First-principles data

Formula; Space group; Method; C11 [GPa]; C12 [GPa]; C13 [GPa]; C33 [GPa]; C44 [GPa]; C14 [GPa]
Sc6ReO12; No. 148; DFT-r2SCAN; 258; 149; 120; 317; 97.9; -21.7